Simulation summary

- hexagonal WC in #187, WC-type phase, under pure shear stress on (0001) along [2-1-10]: r²SCAN (remark: past the first instability in r2SCAN) strain along the plane normal under 17.5% shear 0.9 %, strain along the plane normal under 21% shear 1.2 %, strain along the plane normal under 24.5% shear 1.4 %, strain along the plane normal under 26.2% shear 1.5 %, strain along the plane normal under 28% shear 1.6 %